DFT results

r²SCAN gives SrPd2As2 (strontium palladium arsenide) in I4/mmm, #139 an Im ε_inter at ħω = 0.5 eV of 47, an Im ε_inter at ħω = 0.75 eV of 30, an Im ε_inter at ħω = 1 eV of 29, an Im ε_inter at ħω = 1.25 eV of 20, an Im ε_inter at ħω = 1.5 eV of 17 and an Im ε_inter at ħω = 2 eV of 10. r²SCAN+rVV10 shifted to the HSE06 gap gives C12H19Ga in P-1, #2 a photon energy hν at the 1 per micron onset of direct absorption of 4.74 eV, a theoretical excess of the optical onset over the energy gap of 0.07 eV, a photon energy hν at the 10 per micron onset of direct absorption of 4.99 eV, a direct absorption coefficient at 589 nm of 0.00 per μm and an ideal solar conversion efficiency of a 0.5 micron thick PV cell without phonon-assisted absorption of 0.0 %. r²SCAN+rVV10 predicts that Ba2GeBi5 in I4mm, #107 has an abs. cross section per particle volume (small sphere in water, 400–700 nm) of 14 μm²/μm³ and an abs. cross section per particle volume (small sphere in water, 700–1350 nm) of 4.5 μm²/μm³. r²SCAN+rVV10 predicts that LaCuTe2 (lanthanum copper telluride) in P-421m, #113 has an energy offset between the first and second valence bands of 0.00 eV.